## chalcostibite CuSbS2 (Pnma, no. 62)
DFT-LDA results
remark: the highest polar mode's
TO phonon wavenumber at the Brillouin zone centre: 354 cm-1

## frankdicksonite (BaF2)
vdW-DF-cx results
TO phonon wavenumber at the Brillouin zone centre: 181 cm-1
observed: zone-centre TO phonon = 189 cm⁻¹ (infrared absorption maximum)

## zinc-blende CuCl
r2SCAN+rVV10 results
TO phonon wavenumber at the Brillouin zone centre: 167 cm-1
observed: zone-centre TO phonon = 158 cm⁻¹ (zincblende, 40 K)

## La1 O4 V1 (P21/c, no. 14)
r2SCAN0 results
remark: the highest polar mode's
TO phonon wavenumber at the Brillouin zone centre: 928 cm-1

## tausonite (SrTiO3)
optB88-vdW results
remark: the highest polar mode's
TO phonon wavenumber at the Brillouin zone centre: 527 cm-1

## rock-salt CoO (Fm-3m)
DFT (PBE) results
remark: the mean of the levels into which its lower symmetry splits it
TO phonon wavenumber at the Brillouin zone centre: 339 cm-1
observed: zone-centre TO phonon = 349 cm⁻¹ (infrared)

## sulvanite Cu3VS4
DFT-LDA results
remark: the highest polar mode's
TO phonon wavenumber at the Brillouin zone centre: 460 cm-1

## monoclinic GaTe (C2/m)
PBE+D3 results
remark: the highest polar mode's
TO phonon wavenumber at the Brillouin zone centre: 269 cm-1

## zinc-blende InP (F-43m)
rev-vdW-DF2 results
TO phonon wavenumber at the Brillouin zone centre: 290 cm-1
observed: zone-centre TO phonon = 303.9 cm⁻¹

## orthorhombic TbMnO3
revPBE+D3 results
remark: the highest polar mode's
TO phonon wavenumber at the Brillouin zone centre: 567 cm-1

## Li1 Ni1 O4 P1 (Pnma, no. 62)
revPBE+D3 results
remark: D3 may have made this false; the highest polar mode's
TO phonon wavenumber at the Brillouin zone centre: 1084 cm-1

## CsCl-type CsBr
PBE0 results
TO phonon wavenumber at the Brillouin zone centre: 60.0 cm-1
observed: zone-centre TO phonon = 74.5 cm⁻¹ (CsCl type, infrared absorption)

## scheelite-type BaWO4 (I41/a)
r2SCAN meta-GGA results
remark: the highest polar mode's
TO phonon wavenumber at the Brillouin zone centre: 821 cm-1

## pyrochlore Y2Ti2O7
DFT-LDA results
remark: the highest polar mode's
TO phonon wavenumber at the Brillouin zone centre: 543 cm-1

## beta-PbF2
revTPSS results
TO phonon wavenumber at the Brillouin zone centre: 105 cm-1
observed: zone-centre TO phonon = 102 cm⁻¹ (fluorite, 298 K)

## alpha-Sb2Te3
r2SCAN+D4 results
remark: the highest polar mode's
TO phonon wavenumber at the Brillouin zone centre: 156 cm-1

## w-AlN
r2SCAN+rVV10 results
remark: the highest polar mode's
TO phonon wavenumber at the Brillouin zone centre: 681 cm-1
observed: zone-centre TO phonon = 667 cm⁻¹ (wurtzite, E1, Raman scattering)

## alpha-Na3SbS4
BLYP results
remark: the highest polar mode's
TO phonon wavenumber at the Brillouin zone centre: 342 cm-1

## tenorite (CuO)
r2SCAN+U results
remark: the highest polar mode's
TO phonon wavenumber at the Brillouin zone centre: 547 cm-1

## B2 CsCl
DFT (PBEsol) results
TO phonon wavenumber at the Brillouin zone centre: 92.8 cm-1
observed: zone-centre TO phonon = 101 cm⁻¹ (single crystal, 298 K)

## alpha-MoO3 (Pnma)
HSE06+D3 results
remark: D3 may have made this false; the highest polar mode's
TO phonon wavenumber at the Brillouin zone centre: 1103 cm-1

## scheelite-type PbMoO4
HSE06+D3 results
remark: D3 may have made this false; the highest polar mode's
TO phonon wavenumber at the Brillouin zone centre: 790 cm-1

## rock-salt CaS (Fm-3m)
r2SCANh results
TO phonon wavenumber at the Brillouin zone centre: 230 cm-1
observed: zone-centre TO phonon = 229 cm⁻¹

## zinc-blende BP
revPBE+D3 results
TO phonon wavenumber at the Brillouin zone centre: 838 cm-1
observed: zone-centre TO phonon = 799 cm⁻¹ (zincblende, 298 K, Raman scattering)